We ran MACE-MPA-0 (machine-learned potential) on a neutral Vac<sub>O</sub> center (3-fold site) in NaC<sub>2</sub>O<sub>2</sub> [P2<sub>1</sub>/c] (40-atom supercell, elemental reference states) and found that its formation energy E<sub>f</sub> is 4.4 eV.